* polar Pca2_1 Hf₀.₅Zr₀.₅O₂(001) slab between the (110) faces of two molybdenum electrodes shorted together, 8 cation planes thick, ordered alloy, bcc Mo strained to fit the film, single domain, polarization counted from cubic fluorite, with Si in place of all the outermost cations at its top interface, polarized toward the top interface, planes counted from the interface that the polarization points away from: r2SCAN+rVV10 (remark: not checked against measurements; an interface reacted) DOS(EF) of cation plane 7 0.011 per eV per cation, DOS(EF) of cation plane 8 0.034 per eV per cation